{"formula": "cubic gallium phosphide", "case": "C interstitial (Cᵢ), defect charge +1, spin moment 1 μB, phonon-electron scattering not included", "xc": "HSE06 (partly with r2SCAN force constants) + T-matrix and Boltzmann transport", "remark": "the same calculation in r2SCAN missed its lab check on dopants that give free carriers; the defect's scattering is probably a little low; leaves out scattering by the defect's spin or reorientation; from a small supercell, whose images affect the defect strongly", "kL (300 K, defect conc. 1e17 cm⁻³) [W/m-K]": 113, "κ_lat(300 K) at a defect concentration of 1×10¹⁸ cm⁻³ [W/m-K]": 106, "κph (T = 300 K, n_def = 1 × 10¹⁹ cm⁻³) [W/m-K]": 77.3, "κ_latt(300 K) at a defect concentration of 1×10²⁰ cm⁻³ [W/m-K]": 38.3, "lattice thermal conductivity κL (300 K, 1e21 defects/cm³) [W/m-K]": 16.2}
{"formula": "beta-Ga2O3", "sg": "C2/m", "case": "interstitial Fe, charge +3, 5 unpaired electrons, no free-carrier scattering, 1e20 defects/cm³, axes b < c < a", "xc": "HSE06 (partly with r2SCAN force constants) + T-matrix and Boltzmann transport", "remark": "the same calculation in r2SCAN missed its lab check on dopants that give free carriers; the defect's scattering is probably a little low; leaves out scattering by the defect's spin or reorientation; rough, as a distortion around the defect is nearly unstable", "a-axis phonon thermal conductivity at 300 K [W/m-K]": 8.40, "lattice contribution to the thermal conductivity along [010] at 300 K [W/m-K]": 12.3, "lattice thermal conductivity perpendicular to the ab plane at 300 K [W/m-K]": 11.2}
{"formula": "cubic boron arsenide", "sg": "No. 216", "case": "Cl interstitial (Clᵢ), defect charge +1, carrier-phonon scattering not included", "xc": "PBEsol (partly with r2SCAN force constants) + T-matrix and Boltzmann transport", "remark": "the same calculation in r2SCAN missed its lab check on dopants that give free carriers; from a small supercell, whose images affect the defect strongly; rough, as an atom is too loosely held to be harmonic", "kL (300 K, defect conc. 1e17 cm⁻³) [W/m-K]": 1230, "κ_lat(300 K) at a defect concentration of 1×10¹⁸ cm⁻³ [W/m-K]": 1070, "κph (T = 300 K, n_def = 1 × 10¹⁹ cm⁻³) [W/m-K]": 519, "κ_latt(300 K) at a defect concentration of 1×10²⁰ cm⁻³ [W/m-K]": 146, "lattice thermal conductivity κL (300 K, 1e21 defects/cm³) [W/m-K]": 51.0}
{"formula": "wurtzite gallium nitride", "case": "W substituting for Ga (WGa), q = +1, S = 2/2, n_def = 1×10²⁰ cm⁻³, without phonon–carrier scattering, orientational average", "xc": "r2SCAN + T-matrix and Boltzmann transport", "remark": "this method missed its lab check on dopants that give free carriers; leaves out scattering by the defect's spin or reorientation", "LTC at 300 K with the defect modelled solely by its mass difference ΔM [W/m-K]": 115}
{"formula": "3C-SiC", "sg": "F-43m", "case": "V on C's site, charge +1, 2 unpaired electrons, V relaxed off the site, like an interstitial beside a vacancy, no free-carrier scattering, 1e20 defects/cm³", "xc": "PBEsol (partly with r2SCAN force constants) + T-matrix and Boltzmann transport", "remark": "the same calculation in r2SCAN missed its lab check on dopants that give free carriers; leaves out scattering by the defect's spin or reorientation; may not be converged in the phonon mesh; sensitive to a small gap between the defect's levels", "LTC at 300 K with the defect modelled solely by its mass difference ΔM [W/m-K]": 274}
{"formula": "zinc-blende Ge₀.₅Si₀.₅", "case": "Mg substituting for Si (MgSi), ordered host lattice, charge-neutral defect with 2 unpaired electron spins, N_defect = 1 x 10^20 cm^-3", "xc": "HSE06 (partly with r2SCAN force constants) + T-matrix and Boltzmann transport", "remark": "the same calculation in r2SCAN missed its lab check; leaves out scattering by the defect's spin or reorientation; the change in the bonds probably reaches beyond the atoms calculated; rough, as its electronic state depends on the k-points; the real, disordered material conducts heat much less well", "κL (300 K, boundary MFP 20 nm) [W/m-K]": 7.34, "κL (300 K, boundary MFP 100 nm) [W/m-K]": 13.8, "κL (300 K, boundary MFP 1000 nm) [W/m-K]": 23.4}
{"formula": "wurtzite InN", "sg": "P63mc", "case": "As on N's site, neutral, 1e20 defects/cm³", "xc": "HSE06 (partly with r2SCAN force constants) + T-matrix and Boltzmann transport", "remark": "the same calculation in r2SCAN missed its lab check", "κ_lat perpendicular to c at 300 K [W/m-K]": 61.8, "c-axis lattice thermal conductivity κL at 300 K [W/m-K]": 65.5}